DFT results

Calculations on ordered HfSe₁.₇₅Te₀.₂₅ (P3m1, trigonal) with r²SCAN+rVV10 (remark: doubtful: the average over energy may be far from the value at the Fermi level itself, and can even change the other way) yield an electronic DOS in a window of about ±0.4 eV centered on the Fermi energy of 0.156 states/eV per atom.
Calculations on B(C) (next to 3 Si and 1 Ti) in NbTi₂SiC₄ (P3m1, trigonal) (1 of 16 replaced) with r2SCAN meta-GGA yield an electronic DOS in a window of about ±0.4 eV centered on the Fermi energy of 0.308 states/eV per atom.
With DFT (PBEsol), we obtain for Rh₂PtNi (P4/mmm, tetragonal) an electronic DOS in a window of about ±0.4 eV centered on the Fermi energy of 1.441 states/eV per atom, a spin polarisation in the vicinity of the Fermi level of -18.40 % and a maximum spin magnetic moment on a single atom of 0.818 Bohr magnetons.
With vdW-DF2, we obtain for Ba₂CuO₃ (Immm, orthorhombic) (remark: doubtful: a missing or small moment may come from starting with too little spin, or none) an electronic DOS in a window of about ±0.4 eV centered on the Fermi energy of 0.127 states/eV per atom.
Calculations on Sr2Pd3ZnGa4 (P-4m2) with r2SCAN meta-GGA yield an electronic DOS in a window of about ±0.4 eV centered on the Fermi energy of 0.481 states/eV per atom.
Calculations on Ga(Pd) in TiPdSi₂ (P4/mmm, tetragonal) (12.5% Ga substitution) with DFT (PBEsol) yield an electronic DOS in a window of about ±0.4 eV centered on the Fermi energy of 0.496 states/eV per atom.
Calculations on Mg(Au)× (next to 6 Au, 1 Ga and 7 Mg) in Mg₅Au₆Ga (C2/m, monoclinic) (supercell size: 24 atoms) with WC (remark: doubtful) yield an electronic DOS in a window of about ±0.4 eV centered on the Fermi energy of 0.322 states/eV per atom.
Calculations on In substituting for Mg in MgRhSb (F-43m) (1 in 8) with DFT (PBEsol) yield an electronic DOS in a window of about ±0.4 eV centered on the Fermi energy of 0.573 states/eV per atom.
Calculations on Ga(Co) in C15 TiCo₂ (6.25% Ga substitution) with AM05 yield an electronic DOS in a window of about ±0.4 eV centered on the Fermi energy of 1.376 states/eV per atom.
With N12, we obtain for Mg₃Y₃IrCuZn (P3, trigonal) an electronic DOS in a window of about ±0.4 eV centered on the Fermi energy of 0.788 states/eV per atom.
With DFT-LDA, we obtain for Vac(In)× (4-fold site) in MgIn₅Se₈ (I4̄m2, tetragonal) (supercell size: 28 atoms) an electronic DOS in a window of about ±0.4 eV centered on the Fermi energy of 0.535 states/eV per atom.
Calculations on La₇Bi₃N₂ (I4/mmm, tetragonal) with DFT (PBEsol) yield an electronic DOS in a window of about ±0.4 eV centered on the Fermi energy of 0.778 states/eV per atom.
With HSE06 hybrid DFT, we obtain for Ti₃Co₂Ga₃ (P31m, trigonal) an electronic DOS in a window of about ±0.4 eV centered on the Fermi energy of 0.291 states/eV per atom.
With DFT (PBEsol), we obtain for Tl(In) in ScInMnSe₃ (Cmcm, orthorhombic) (1 of 6 replaced) (remark: not the ground state) an electronic DOS in a window of about ±0.4 eV centered on the Fermi energy of 0.295 states/eV per atom, a spin polarisation in the vicinity of the Fermi level of -26.14 %, a total spin moment m_s of the cell of 28.06 Bohr magnetons and a maximum spin magnetic moment on a single atom of 3.854 Bohr magnetons.
Calculations on Bᵢ× in ordered W₀.₇₅Mo₀.₂₅Ru₃ (Pmm2, orthorhombic) (supercell size: 32 atoms) with DFT (PBEsol) yield an electronic DOS in a window of about ±0.4 eV centered on the Fermi energy of 0.862 states/eV per atom.
With r2SCAN meta-GGA, we obtain for Mo(V) in NbVCu₂Ge₄ (P4mm, tetragonal) (1 of 4 replaced) an electronic DOS in a window of about ±0.4 eV centered on the Fermi energy of 0.262 states/eV per atom.
Calculations on Al(Si) (next to 8 Mo and 2 Si) in tetragonal pentamolybdenum trisilicide (1 of 18 replaced) with DFT-LDA yield an electronic DOS in a window of about ±0.4 eV centered on the Fermi energy of 0.637 states/eV per atom.
With SCAN+rVV10, we obtain for Vac(Si)× (next to 4 Mo, 5 Si and 1 W) in NbWMo₂Si₈ (I4/mmm, tetragonal) (supercell size: 24 atoms) an electronic DOS in a window of about ±0.4 eV centered on the Fermi energy of 0.381 states/eV per atom.
Calculations on a neutral Fe-on-Ir antisite in FeIr4ZnGa2 (P4/mmm) (32-atom cell) with r2SCAN meta-GGA yield an electronic DOS in a window of about ±0.4 eV centered on the Fermi energy of 0.240 states/eV per atom, a spin polarisation in the vicinity of the Fermi level of -0.68 %, a total spin moment m_s of the cell of 19.26 Bohr magnetons and a maximum spin magnetic moment on a single atom of 3.403 Bohr magnetons.
With HSE06 hybrid DFT, we obtain for a neutral Zr vacancy in Zr2AlN (R-3m) (52-atom cell) an electronic DOS in a window of about ±0.4 eV centered on the Fermi energy of 0.303 states/eV per atom.
Calculations on Sc₅CSe₄ (I4/m, tetragonal) with BEEF-vdW yield an electronic DOS in a window of about ±0.4 eV centered on the Fermi energy of 0.493 states/eV per atom.
With DFT (PBEsol), we obtain for Sc17GaB36 (R-3m) an electronic DOS in a window of about ±0.4 eV centered on the Fermi energy of 0.279 states/eV per atom.
Calculations on Au(Pd) in SrPdIn₄ (P2₁/m, monoclinic) (1 of 4 replaced) with r2SCAN meta-GGA yield an electronic DOS in a window of about ±0.4 eV centered on the Fermi energy of 0.347 states/eV per atom.
With DFT (PBEsol), we obtain for Cᵢ× in Mn₆N (C2/m, monoclinic) (supercell size: 28 atoms) an electronic DOS in a window of about ±0.4 eV centered on the Fermi energy of 1.140 states/eV per atom.
Calculations on W(Sc) in ScRhAu₂ (P4/mmm, tetragonal) (1 of 8 replaced) with DFT (PBEsol) yield an electronic DOS in a window of about ±0.4 eV centered on the Fermi energy of 0.453 states/eV per atom.
With DFT (PBEsol), we obtain for Hf2Mn3Ga (P63/mmc) an electronic DOS in a window of about ±0.4 eV centered on the Fermi energy of 0.996 states/eV per atom, a Voigt–Reuss–Hill shear modulus of 91.26 GPa, a Hill Young's modulus E_H of 236.9 GPa, a C11 of 319.2 GPa, a C12 of 141.1 GPa and a C13 of 122.1 GPa.
With DFT (PBEsol), we obtain for Oᵢ× in TaMo₄ (I4/mmm, tetragonal) (supercell size: 25 atoms) (remark: doubtful: the cell isn't fully relaxed) an electronic DOS in a window of about ±0.4 eV centered on the Fermi energy of 0.534 states/eV per atom.
Calculations on RhCu₃ (I4/mmm, tetragonal) with r2SCAN meta-GGA yield an electronic DOS in a window of about ±0.4 eV centered on the Fermi energy of 0.792 states/eV per atom.
With r2SCAN meta-GGA, we obtain for Ca2MgAu3Al4 (P-4m2) an electronic DOS in a window of about ±0.4 eV centered on the Fermi energy of 0.464 states/eV per atom.
With TM, we obtain for K2RuBr6 (Fm-3m) an electronic DOS in a window of about ±0.4 eV centered on the Fermi energy of 0.424 states/eV per atom, a spin polarisation in the vicinity of the Fermi level of -93.24 % and a maximum spin magnetic moment on a single atom of 1.403 Bohr magnetons.
With HSE06 hybrid DFT, we obtain for Vac(Cr)× in CrIr₂Rh (I4/mmm, tetragonal) (supercell size: 32 atoms) an electronic DOS in a window of about ±0.4 eV centered on the Fermi energy of 0.690 states/eV per atom, a spin polarisation in the vicinity of the Fermi level of 18.44 %, a total spin moment m_s of the cell of 18.01 Bohr magnetons and a maximum spin magnetic moment on a single atom of 3.218 Bohr magnetons.
Calculations on Ta₆AuSb (P4̄m2, tetragonal) with HSE06 hybrid DFT yield an electronic DOS in a window of about ±0.4 eV centered on the Fermi energy of 0.707 states/eV per atom.